DFT results

With GGA-PBEsol, we obtain for TaRuPtNi (Pmmm) an electronic DOS in a window of about ±0.2 eV centered on the Fermi energy of 0.772 states/eV per atom, a mean magnitude of the group velocity on the Fermi surface of 2.837 10⁵ m/s, an arithmetic mean of the Voigt and Reuss shear moduli of 142.4 GPa, a Young's modulus (Voigt–Reuss–Hill average) of 366.1 GPa, a directionally averaged bare plasma frequency of 4.316 eV and a (ρλ)_avg over directions of 10.74 10⁻¹⁶ Ω m².